[transition-state theory on r2SCAN+rVV10] single Ti atom adsorbed on Cu(110) (remark: this method missed its lab check on barriers; the adatom is metastable, as it's lower once it enters or rearranges the surface): hopping rate per path in the easiest direction at 25 °C = 4.9e+08 s⁻¹, hopping rate per path in the easiest direction at 100 °C = 2.8e+09 s⁻¹, hopping rate per path in the easiest direction at 250 °C = 2e+10 s⁻¹, hopping rate per path in the easiest direction at 400 °C = 5.9e+10 s⁻¹